Simulation summary

Calculations on the reaction N-H* + GeF4 → N-GeF3* + HF (first ligand exchange) on β-Si₃N₄(0001) (NH₂: 6.0/nm², NH: 6.0/nm²) (1.50 nm² supercell) with r²SCAN+rVV10 (remark: charges from the smooth valence density) yield a net Bader charge of the reacting N at the TS of -1.70 e, a net Bader charge of the reacting H at the TS of 0.62 e, a net Bader charge of the reacting Ge at the TS of 2.54 e and a net Bader charge of the reacting F at the TS of -0.77 e.

With HSE06 on r²SCAN geometries, we obtain for an O atom (bonded to 4 Zn; 3.41 Å from the defect) (the lower in coupling of 2 such) at interstitial H (charge +1; as a hydroxyl; nearest metals Zn at 2.2 Å, Zn at 2.4 Å, Zn at 2.6 Å, Zn at 2.7 Å and In at 2.8 Å) in amorphous oxide of In and Zn in the atomic ratio 1:5 (remark: such values missed their lab check; a learned potential made the glass) a ¹⁷O quadrupole coupling C_Q (eQV_zz/h) of -0.99 MHz.

With r²SCAN on HSE06 geometries, we obtain for Ca_Al in alpha-alumina (charge +1, spin 1, about C1 symmetry, nucleus: O with 3 Al at 1.86 to 1.95 Å, 1 O at 2.14 Å and 1 Ca at 2.16 Å, 2.14 Å from the atom with the most spin) a ¹⁷O C_Q of -5.94 MHz and a spin-up minus spin-down electron count in the atom's Voronoi cell of 0.406 electrons.

Calculations on the recoil ejection of N from the surface of pristine Mo(110) after an uptake of 3.6 N atoms nm⁻² (outermost N atom with 3 N-Mo bonds to the surface, recoil along the outward surface normal, 0.84 nm² cell, 0 K) with r2SCAN (remark: this method missed its lab check on differences between elements' cohesive energies) yield an unrelaxed binding energy of N (cost of removal as a neutral atom, all atoms fixed) of 6.92 eV.

Calculations on Be on B's site next to Si on B's site in h-BN (P63/mmc) (at the measured lattice, charge +1, spin 1/2, about C1 symmetry, nucleus: N with 3 B at 1.44 to 1.48 Å, 2.51 Å from the atom with the most spin) with HSE06 yield a PAW-sphere p spin population of the atom of 0.042 electrons.

Calculations on an O atom (bonded to 3 Ga at 1.79 to 1.94 Å) in amorphous oxide of In and Ga in the atomic ratio 2:1 (quenched structure 7, no defects) with LAK on r²SCAN geometries (remark: such values missed their lab check; a learned potential made the glass) yield a ¹⁷O quadrupole coupling C_Q (eQV_zz/h) of 5.08 MHz.

Calculations on an O atom (bonded to 2 In and 1 Ga at 1.83 to 2.15 Å) in amorphous InGaZnO_x (In/Ga/Zn molar ratio 1/3/2) (quenched structure 6, no defects) with r²SCAN with semicore states (remark: such values missed their lab check; a learned potential made the glass) yield a ¹⁷O quadrupole coupling C_Q (eQV_zz/h) of 6.53 MHz.

Calculations on the Be_C–Be_C center in C (carbon) (Fd3̄m, No. 227) (charge +1, spin 1/2, about Cs symmetry, nucleus: C with 3 C at 1.50 to 1.57 Å and 1 Be at 1.60 Å, 4.06 Å from the atom with the most spin) with HSE06 yield an isotropic ¹³C hyperfine coupling constant of 25.1 MHz, a ¹³C anisotropic hyperfine parameter b (A∥ = a + 2b) of 9.90 MHz, a spin-up minus spin-down electron count in the atom's Voronoi cell of 0.072 electrons, a N_s↑ − N_s↓ in the atom's PAW sphere of 0.005 electrons and a PAW-sphere p spin population of the atom of 0.051 electrons.

Calculations on an F atom (bonded to Mo; one of 6 alike) of intact adsorbed MoF6 on amorphous SiO2 with 2.1 OSiMe3 and 2.1 OH per nm² (coverage 0.69 per nm²) with r²SCAN on r²SCAN+rVV10 geometries (remark: one small patch, and a learned potential made the glass; the surface is metastable, as it has a lower form; at best metastable, as a reacted form is lower) yield a ground-state Bader charge of F of -0.55 e and a full span of initial-state F 1s XPS shifts within the set of like atoms (highest − lowest) of 0.19 eV.

With HSE06-D3(BJ)//r²SCAN+rVV10 with a ωB97M-V cluster correction, we obtain for the reaction Si-H* + Al(NMe2)3 → Si-Al(NMe2)2* + HNMe2 (ligand exchange on a hydrogen-ended surface) on Si(100)-2×1 fully terminated by H–Si–Si–H dimers (1.18 nm² supercell) (remark: not checked against measurements) an E(pre-reaction complex) − E(surface) − E(gas-phase reactant) of -0.71 eV, a reaction energy with reactants and products at infinite separation of 0.01 eV, an energy of the adsorbed products relative to the separated reactants, prior to desorption of -1.42 eV and an E_des of the gas-phase product of 1.43 eV.

Calculations on oxidation of the Ge-H bond of Ge(SiH₃)₃-H (SiGe cluster model) by peracetic acid(aq) with HF(aq) (concerted oxidation pathway, 3 extra explicit waters, 1 mol L⁻¹ pre-associated etchant) with LC-ωPBE-D3(BJ)/SMD//B3LYP-D4 (remark: this method missed its lab check) yield a ΔG of the reactant complex vs. separated reactants (25 °C) of 18.2 kJ/mol, a Gibbs energy of activation Δ‡G at 25 °C referenced to the separated reactants (Ge–O and H–O bond making, Ge–H and O–O bond breaking) of 145.3 kJ/mol and a relative Gibbs energy of the post-reaction complex (25 °C, separated reactants as zero) of -339.0 kJ/mol.

With CCSD(T)//ωB97X-D3(BJ), we obtain for the gas-phase dissociative ionization e⁻ + Ir(allyl)(CO)2 → Ir(allyl)(CO) + CO⁺ + 2 e⁻ (remark: not checked against measurements) a thermodynamic threshold energy at 0 K of 16.42 eV.

Calculations on the Ta_Hf–Sr_Hf center in ordered Hf₀.₅Zr₀.₅O₂ (Pc, No. 7) (atomically ordered alloy, global-minimum geometry for each charge state q) with r2SCAN (remark: the supercell may bias an open shell's anisotropy; not checked against measurements) yield a slope of defect formation energy vs. (001) biaxial tensile strain, charge state -2, Fermi level at VBM of -213 meV/% and a slope of defect formation energy vs. tensile strain, uniaxial stress along [100], charge -2, Fermi level at the valence band edge of -17 meV/%.

With LAK on r²SCAN geometries, we obtain for a Ga atom (bonded to 4 O; 3.47 Å from the defect) at interstitial H (charge +1; as a hydroxyl; nearest metals In at 2.5 Å, In at 2.7 Å, In at 2.9 Å, In at 3.2 Å and In at 3.3 Å) in amorphous oxide of In and Ga in the atomic ratio 3:1 (remark: such values missed their lab check; a learned potential made the glass) a nuclear quadrupole coupling constant C_Q of ⁷¹Ga of -9.8 MHz.

Calculations on the cleavage of the Ti–O bond by H₃PO₄ in water for the Ti(OH)₃-OTi(OH)₃ cluster model of TiO₂ (1 further explicit water, etchant at 1 mol/L, an alternative to the lowest path found, a path on which the metal first binds the new group) with ωB97M-V/C-PCM//B3LYP-D4 (remark: this method missed its lab check; the metal has fewer neighbors than in many solids, so may react far more easily than its film; the metal may hold too few waters; ωB97M-V's barriers on metals are below measured ones; forms with a further bridge, which can be much lower, were left out) yield a Gibbs free energy of activation ΔG‡ at 25 °C for the greatest climb from the reactants or any previously reached minimum of 57.8 kJ/mol.

Calculations on substitutional Ru on Mo sites at the (114)[11̄0] symmetric tilt grain boundary of C11b-MoSi₂ (solute swapped for a Mo atom 0.5 Å from the plane of the boundary, one per 0.81 nm² of boundary area) with r2SCAN (remark: not checked against measurements) yield a ΔE_seg from a substitutional site in bulk MoSi₂ (negative = attractive) of -0.44 eV.

With HSE06 on r²SCAN geometries, we obtain for an H atom (neighbours Zn at 1.58 Å (which has 3 O), Ga at 1.72 Å (4 O); nearest O at 2.54 and 2.57 Å) at an O vacancy holding one H (charge -1; as H on metal; the missing O was bonded to 1 In, 1 Ga and 2 Zn; nearest metals In at 1.7 Å, Zn at 2.1 Å, Zn at 2.2 Å, Ga at 2.6 Å and Ga at 3.5 Å) in amorphous InGaZnO_x (In/Ga/Zn molar ratio 1/1/2) (remark: such values missed their lab check, which had only other elements; a learned potential made the glass; metals trap two of the electrons, and in HSE06 such forms are almost never as stable as charge +1) a quadrupolar coupling C_Q(²H) of 0.101 MHz and a quadrupolar asymmetry parameter η_Q of 0.15.

Calculations on an O atom (of a hydroxyl; neighbours Ga at 2.10 Å (which has 6 O), In at 2.29 Å (6 O), Zn at 2.32 Å (5 O); H at 0.989 Å; 0.99 Å from the defect) at interstitial H (charge +1; as a hydroxyl; nearest metals Ga at 2.5 Å, Zn at 2.6 Å, Zn at 2.8 Å, In at 2.9 Å and In at 2.9 Å) in amorphous InGaZnO_x (In/Ga/Zn molar ratio 2/3/1) with LAK ΔSCF on r²SCAN geometries (remark: a learned potential made the glass; without the cell's charged background, about 0.2 eV higher per unit of positive charge) yield an O 1s binding energy relative to the average for oxygen in the defect-free film of 1.02 eV.

Calculations on Ga on Mg's site next to a vacancy of O in MgO (Fm-3m) (charge +1, atom: Mg with 5 O at 2.02 to 2.08 Å, 2.2 Å from the defect) with r²SCAN ΔSCF (remark: such values missed their lab check, which had only other elements; the frozen core may make Mg's shifts 10 to 20% too large) yield a Mg 2p core-level binding energy shift from the defect-free crystal of 0.41 eV, a Mg 2p initial-state CLS vs. defect-free bulk of 0.63 eV and a final-state contribution to the Mg 2p core-level shift relative to the perfect crystal of -0.22 eV.

With PBEsol on r²SCAN+rVV10 geometries, we obtain for WZ ZnO(0001) between N-terminated WN(0001) plates with no voltage across them (monodomain ferroelectric 8 cation layers thick, NiAs-type WN constrained to its in-plane lattice, abrupt interfaces) (remark: not checked against measurements; an electrode reconstructed; a band edge is near the Fermi level in r2SCAN+rVV10, so carriers may spill into the film) an out-of-plane electric field in the film (negative when opposite to the polarization) of 1.4 MV/cm.

With r2SCAN, we obtain for Al on Si's site next to interstitial C in 4H-SiC (P63mc) (4H polytype, charge -1, on the Si site with 4 C at 1.88 to 1.89 Å and the C site with 4 Si at 1.88 to 1.90 Å) (remark: such values missed their lab check) an initial-state ΔBE(C 1s) vs. defect-free crystal (single atom at r = 1.1 Å from defect center) of -0.40 eV, an initial-state ΔBE(C 1s) vs. defect-free crystal (single atom at r = 1.4 Å from defect center) of -0.36 eV, an initial-state ΔBE(C 1s) vs. defect-free crystal (single atom at r = 2.2 Å from defect center) of -0.86 eV, an initial-state ΔBE(C 1s) vs. defect-free crystal (single atom at r = 2.5 Å from defect center) of -0.80 eV, an initial-state ΔBE(C 1s) vs. defect-free crystal (single atom at r = 2.6 Å from defect center) of -0.88 eV and an initial-state ΔBE(C 1s) vs. defect-free crystal (single atom at r = 2.9 Å from defect center) of -0.57 eV.

With HSE06, we obtain for the Hᵢ–Ta_Zr center in baddeleyite (zirconia) (charge +1, spin 1/2, about C1 symmetry, nucleus: O with 1 H at 1.92 Å, 1 Ta at 2.06 Å and 2 Zr at 2.10 to 2.17 Å, 2.06 Å from the atom with the most spin) (remark: this charge is never the stable one) a ¹⁷O A-tensor eigenvalue of smallest magnitude of -2.54 MHz, a ¹⁷O principal hyperfine coupling constant (middle by magnitude) of 6.35 MHz, a largest-magnitude principal value of the ¹⁷O hyperfine tensor of 8.04 MHz and a core-polarization contribution to the ¹⁷O isotropic hyperfine coupling constant of 0.58 MHz.

With harmonic transition-state theory on optB88-vdW//rev-vdW-DF2, we obtain for Rh(acac)3(ads) → Rh(CH₃C(O)CHC(CH₂)O)(acac)2(ads) + H(ads) on C₂H₅-precovered Rh(111) (3.2 C₂H₅/nm²) (1.57 nm² cell, acac: acetylacetonate) (remark: the same calculation in rev-vdW-DF2 missed its lab check on clean surfaces' barriers; any barrier to entering the layer is left out; may be too fast, as any rise to the separated fragments isn't counted) a log10 of the reactive sticking coefficient at 300 °C, neglecting site blocking by the layer of 0.0.

Calculations on a Ga atom (bonded to 4 O; 2.52 Å from the defect) at interstitial H (charge -1; as H on metal; nearest metals Ga at 1.6 Å, Zn at 2.2 Å, Ga at 2.5 Å, Zn at 2.9 Å and Zn at 3.0 Å) in amorphous oxide of Ga and Zn in the atomic ratio 1:1 with HSE06 on r²SCAN geometries (remark: such values missed their lab check; a learned potential made the glass; usually not the lowest form at this charge) yield a nuclear quadrupole coupling constant C_Q of ⁷¹Ga of 23.3 MHz.

Calculations on InGaZnO₄ (space group R3m) doped with 1.4×10²¹ cm⁻³ Pb on 11.1% of the Zn sites (layered Ga/Zn ordering, periodically repeated neutral impurities, r2SCAN lattice of the pure host crystal, spin-orbit coupling not included) with TASK on r²SCAN geometries (remark: not checked against measurements) yield a calculated centre of gravity of the impurity band in the band gap above the top of the valence band of 1.31 eV, a calculated lower edge of the in-gap impurity band relative to the VBM of 1.08 eV, a calculated upper edge of the in-gap impurity band relative to the VBM of 1.37 eV, a fractional occupation of the impurity band in the band gap of 100 %, a proportion of the impurity-induced gap states residing on lead of 29 % and a percentage of the dopant-induced band in the gap residing on the atoms next to lead of 54 %.

With r2SCAN, we obtain for InSb (F-43m) with Sn on 6.25% of the In sites (9.0×10²⁰ cm⁻³) (periodic array of neutral dopants, at the undoped r2SCAN+rVV10 lattice, no spin-orbit coupling) (remark: not checked against measurements; the sampled k-points may miss some valleys) a penetration of the Fermi level into the conduction band of 1.026 eV.

Calculations on (001)-oriented polar orthorhombic Hf₀.₅Zr₀.₅O₂ (space group Pca2_1) between short-circuited titanium-terminated TiN(111) electrodes (8 cation planes thick, ordered alloy, rock-salt TiN strained to fit the film, abrupt single-domain model, polarization counted from cubic fluorite, with Sc in place of all the outermost cations and 1/2 O removed for each outermost cation at its top interface, at the bottom electrode) with LDA on r²SCAN+rVV10 geometries (remark: the same calculation in r2SCAN+rVV10 missed its lab check; a band edge may be pinned at the Fermi level; electrons in the film probably pin an interface's barrier; includes any change in the interface's bonding) yield an n-type SBH difference between polarization states (away from minus toward the electrode) of 0.40 eV.

Calculations on a lone Mn adatom at a square-microfaceted A step on Ru(0001) with transition-state theory on r²SCAN+rVV10 with PBEsol's prefactor (remark: this method missed its lab check on barriers; the slab's magnetism may be an artefact) yield a periphery-diffusion hopping rate per path along the foot of the step at 25 °C of 41000 s⁻¹, a periphery-diffusion hopping rate per path along the foot of the step at 100 °C of 1.7e+06 s⁻¹, a periphery-diffusion hopping rate per path along the foot of the step at 250 °C of 1.2e+08 s⁻¹ and a periphery-diffusion hopping rate per path along the foot of the step at 400 °C of 1.2e+09 s⁻¹.

With LAK on r²SCAN geometries, we obtain for an O atom (bonded to 2 Ga and 1 Zn; 2.88 Å from the defect) at an O vacancy (charge 0; the missing O was bonded to 3 Ga and 1 Zn; nearest metals Ga at 1.6 Å, Ga at 1.7 Å, Ga at 2.1 Å, Zn at 2.4 Å and Ga at 3.1 Å) in amorphous oxide of Ga and Zn in the atomic ratio 1:2 (remark: such values missed their lab check; a learned potential made the glass) a ¹⁷O quadrupole coupling C_Q (eQV_zz/h) of 5.21 MHz.

With B3LYP-D4/C-PCM with no outer waters, we obtain for aqueous [Cr(C4H5O6)(H2O)4]²⁺ (octahedral, quartet, ligand bound by 1 alcohol OH and 1 carboxyl O, protonated at alcohol O, carboxyl O and coordinated alcohol O; ligand, in any protonation state: L-tartrate) a Cr–O_carboxyl bond distance of 1.923 Å, a bond length from Cr to the ligand's alcohol OH of 1.991 Å, a d_min(Cr–OH2) of 1.998 Å and a maximum Cr–O distance to coordinated water of 2.021 Å.

Calculations on a Ga atom (bonded to 4 O; 3.86 Å from the defect) at an O vacancy holding one H (charge -1; as H on metal; the missing O was bonded to 3 In and 1 Ga; nearest metals Ga at 1.5 Å, In at 2.4 Å, In at 2.4 Å, In at 2.5 Å and Ga at 3.6 Å) in amorphous oxide of In and Ga in the atomic ratio 1:1 with HSE06 on r²SCAN geometries (remark: such values missed their lab check; a learned potential made the glass; it may ionize in a larger cell; metals trap two of the electrons, and in HSE06 such forms are almost never as stable as charge +1) yield a nuclear quadrupole coupling constant C_Q of ⁷¹Ga of 15.9 MHz.

Calculations on the gas-phase dissociative ionization e⁻ + Ru(acac)2(cod) → Ru(acac)2 + cod⁺ + 2 e⁻ (acac: acetylacetonato, cod: 1,5-cyclooctadiene) with B2GP-PLYP-D3(BJ)//ωB97X-D3(BJ) (remark: not checked against measurements) yield a thermodynamic threshold energy at 0 K of 11.09 eV.